Compound	System	Theory	Remark	Isotropic ⁷³Ge hyperfine coupling a [MHz]	Axial ⁷³Ge hyperfine coupling b (A∥ = a + 2b) [MHz]
germanium	bismuth–vacancy pair (E center) (V_Ge–Bi_Ge), at the measured lattice, charge 0, spin 1/2, about Cs symmetry, nucleus: Ge with 3 Ge at 2.44 to 2.45 Å and 1 Bi at 2.76 Å, 4.58 Å from the atom with the most spin, mean of 2 alike	HSE06	probably depends on the cell's size; sensitive to the k-mesh; the isotropic part lacks core polarization	-7.08	-2.21